First-principles data

With HSE06 at r2SCAN's lattice, we obtain for the Sn_In–H_i center in zinc-blende indium monophosphide (defect charge 0, point group C3v) a bond length H-P (at the defect, 64-site cell, one k-point) of 1.441 Å.